First-principles data

1. Ge3In2Sb2 [R-3m]: r²SCAN+rVV10 density 6.07 g/cm³, energy above competing phases 205 meV/atom, cohesive energy 3.20 eV/atom, states at Fermi level 0.28 per eV per atom